barium scandium uranium sulfide (Ba2ScUS6) in P2_1/c, no. 14 by r2SCAN+rVV10 => ⟨q_Bader⟩(Ba) 1.53 e, ⟨q_Bader⟩(Sc) 1.88 e, ⟨q_Bader⟩(U) 2.17 e, ⟨q_Bader⟩(S) -1.18 e
sodium cobalt zinc hydride (NaCoZnH6) in P312, no. 149 by r²SCAN => ⟨q_Bader⟩(Na) 0.88 e, ⟨q_Bader⟩(Co) 0.48 e, ⟨q_Bader⟩(Zn) 0.92 e, ⟨q_Bader⟩(H) -0.38 e
C11H17NO5 in P2_1, no. 4 by r2SCAN+rVV10 => ⟨q_Bader⟩(C) 0.54 e, ⟨q_Bader⟩(H) 0.06 e, ⟨q_Bader⟩(O) -1.13 e, ⟨q_Bader⟩(N) -1.32 e
In2NpBr4Cl2 in C2/m, no. 12 by r2SCAN+U => ⟨q_Bader⟩(In) 0.79 e, ⟨q_Bader⟩(Np) 2.22 e, ⟨q_Bader⟩(Br) -0.62 e, ⟨q_Bader⟩(Cl) -0.67 e